Calculated properties

[optB86b-vdW] Fe₂CoMn₃ (P2/m, monoclinic), (010) in-plane biaxial strain of -1.5%, no out-of-plane cell relaxation: density of states N(E) averaged over approximately EF ± 0.4 eV = 1.285 states/eV per atom, maximum local spin moment = 1.026 μB
[HSE06] TiRuRhAl (F-43m, cubic), (110) biaxial strain, ε = -1.2%: energy difference ΔE with respect to the unstrained lattice = 6.865 meV atom⁻¹, average of the two in-plane principal stresses (tension taken as positive) = -6.196 GPa